DFT results

1. fergusonite LuNbO4 [C2/c], In substituting for Nb, 1 in 4: GGA-PBEsol lattice parameter a 7.082 Å, unit-cell edge length b 10.79 Å, lattice constant c 5.142 Å, mean distance between the dopant and its 4 nearest neighbours 2.072 Å, relative change in volume per atom 1.583 %
2. Pb3 S1 Se2 [Cmcm]: r2SCAN0 volume per atom 28.7 Å3/atom
3. Ta4CuTe4Se4 [I-4m2], Ru substituting for Ta, 1 in 8: r²SCAN energy of substitution 0.49 eV
4. CdHgZnS3 [P21]: HSE calculated minimum direct energy gap 1.839 eV